Computed values

r2SCAN meta-GGA predicts that an O atom (bonded to 2 Ga and 1 Zn; 2.78 Å from the defect) at an O vacancy holding one H (charge +1; as H on metal; the missing O was bonded to 1 In, 2 Ga and 1 Zn; nearest metals Ga at 1.9 Å, Ga at 2.2 Å, In at 2.3 Å, Zn at 2.5 Å and Ga at 3.0 Å) in low-density a-InGaZnO₄ model with ρ = 4.75 g·cm⁻³ (remark: not checked against measurements; a learned potential made the glass; without the cell's charged background, about 0.2 eV higher per unit of positive charge; with the core hole its sign may differ) has an initial-state O 1s binding-energy shift (relative to its element's mean in the defect-free film) of -0.22 eV and an initial-state O 1s binding-energy shift (relative to the same atom without the defect) of 0.10 eV.